{"compound": "BaSr2ScSe4Cl", "space_group": "No. 140", "method": "PBE", "calculated density [g/cm3]": 4.47, "energy relative to the most stable decomposition products [meV atom⁻¹]": 79, "E_coh [eV per atom]": 4.35}
{"compound": "Co2FeSi", "space_group": "No. 225", "method": "r2SCAN", "calculated density [g/cm3]": 7.63, "energy relative to the most stable decomposition products [meV atom⁻¹]": -54, "E_coh [eV per atom]": 5.11, "N(EF) [per eV per atom]": 0.17}
{"compound": "BaInSn", "space_group": "No. 194", "method": "r2SCAN", "calculated density [g/cm3]": 5.87, "E_coh [eV per atom]": 3.27, "N(EF) [per eV per atom]": 0.21}
{"compound": "LaAuO", "space_group": "No. 129", "method": "PBE", "calculated density [g/cm3]": 9.27, "energy relative to the most stable decomposition products [meV atom⁻¹]": -19, "E_coh [eV per atom]": 5.69}
{"compound": "PbCu2O2(OH)2", "space_group": "No. 9", "method": "r2SCAN", "calculated density [g/cm3]": 6.20, "E_coh [eV per atom]": 3.82}
{"compound": "CaSi2B2O8", "space_group": "No. 14", "measured": "CaSi2B2O8 (danburite, Pnma): density = 3 g/cm³ (single crystal)", "method": "r2SCAN", "calculated density [g/cm3]": 2.98, "energy relative to the most stable decomposition products [meV atom⁻¹]": 6, "E_coh [eV per atom]": 6.56}
{"compound": "ThIrGe", "space_group": "No. 62", "method": "r2SCAN", "calculated density [g/cm3]": 13.38, "energy relative to the most stable decomposition products [meV atom⁻¹]": 7, "E_coh [eV per atom]": 6.61, "N(EF) [per eV per atom]": 0.93}
{"compound": "TlCuTe", "space_group": "No. 129", "method": "r2SCAN+rVV10", "calculated density [g/cm3]": 8.47, "energy relative to the most stable decomposition products [meV atom⁻¹]": 65, "E_coh [eV per atom]": 3.15}
{"compound": "Na2MnCl4", "space_group": "Pbam", "measured": "density = 2.53 g/cm³ (Sr2PbO4 type, single crystal, flotation in toluene)", "method": "r2SCAN+rVV10", "calculated density [g/cm3]": 2.62, "energy relative to the most stable decomposition products [meV atom⁻¹]": 3, "E_coh [eV per atom]": 3.51}
{"compound": "Cr3MoO8", "space_group": "No. 12", "method": "r2SCAN+U", "calculated density [g/cm3]": 5.19, "N(EF) [per eV per atom]": 0.075}
{"compound": "LaHf3N4", "space_group": "No. 129", "system": "spin-restricted", "method": "r2SCAN", "calculated density [g/cm3]": 10.33, "E_coh [eV per atom]": 6.80, "N(EF) [per eV per atom]": 0.45}
{"compound": "Co2VO4", "space_group": "I41/amd", "method": "r2SCAN+U+rVV10", "calculated density [g/cm3]": 5.31, "energy relative to the most stable decomposition products [meV atom⁻¹]": 45}
{"compound": "InAs", "space_group": "No. 122", "measured": "InAs (F-43m): cohesive energy = 3.1 eV per atom (298 K); InAs (zincblende, F-43m): density = 5.67 g/cm³ (300 K)", "method": "PBE", "calculated density [g/cm3]": 6.42, "energy relative to the most stable decomposition products [meV atom⁻¹]": 249, "E_coh [eV per atom]": 2.64, "N(EF) [per eV per atom]": 0.41}
{"compound": "Li2B4O7", "space_group": "No. 5", "measured": "Li2B4O7 (diomignite, I41cd): density = 2.44 g/cm³ (natural mineral, directly measured)", "method": "r2SCAN", "calculated density [g/cm3]": 2.24, "energy relative to the most stable decomposition products [meV atom⁻¹]": 62, "E_coh [eV per atom]": 6.17}
{"compound": "Pd2Si", "space_group": "No. 62", "measured": "Pd2Si (P-62m): density = 9.59 g/cm³", "method": "r2SCAN", "calculated density [g/cm3]": 9.39, "energy relative to the most stable decomposition products [meV atom⁻¹]": -101, "E_coh [eV per atom]": 4.97, "N(EF) [per eV per atom]": 0.19}
{"compound": "LiCu2AuF8", "space_group": "No. 2", "method": "r2SCAN", "calculated density [g/cm3]": 5.45, "E_coh [eV per atom]": 3.51}
{"compound": "SrMnAsF", "space_group": "P4/nmm", "method": "r2SCAN", "calculated density [g/cm3]": 5.06, "E_coh [eV per atom]": 4.42}
{"compound": "LaGd2Au2", "space_group": "No. 55", "method": "r2SCAN", "calculated density [g/cm3]": 10.40, "energy relative to the most stable decomposition products [meV atom⁻¹]": 46, "E_coh [eV per atom]": 4.45, "N(EF) [per eV per atom]": 0.90}
{"compound": "ThPt2B2C", "space_group": "No. 139", "method": "r2SCAN", "calculated density [g/cm3]": 13.63, "energy relative to the most stable decomposition products [meV atom⁻¹]": 33, "E_coh [eV per atom]": 6.93, "N(EF) [per eV per atom]": 0.42}
{"compound": "CaAc2Sb4", "space_group": "No. 115", "method": "PBE", "calculated density [g/cm3]": 6.49, "energy relative to the most stable decomposition products [meV atom⁻¹]": 69, "E_coh [eV per atom]": 3.76, "N(EF) [per eV per atom]": 0.29}
{"compound": "BeF2", "space_group": "No. 38", "measured": "BeF2 (amorphous, glass): density = 1.982 g/cm³; BeF2 (β-cristobalite, Fd-3m): cohesive energy = 359.4 kcal/mol", "method": "PBE", "calculated density [g/cm3]": 1.28, "energy relative to the most stable decomposition products [meV atom⁻¹]": 23, "E_coh [eV per atom]": 5.25}
{"compound": "Fe4Co11Cu", "space_group": "No. 215", "method": "r2SCAN", "calculated density [g/cm3]": 8.64, "energy relative to the most stable decomposition products [meV atom⁻¹]": 67, "E_coh [eV per atom]": 4.70, "N(EF) [per eV per atom]": 0.82}
{"compound": "MgNiSn", "space_group": "Pnma", "method": "r2SCAN", "calculated density [g/cm3]": 6.16, "E_coh [eV per atom]": 3.42, "N(EF) [per eV per atom]": 0.33}
{"compound": "Sr2Rh3Ag", "space_group": "No. 166", "method": "PBEsol", "calculated density [g/cm3]": 8.52, "N(EF) [per eV per atom]": 0.97}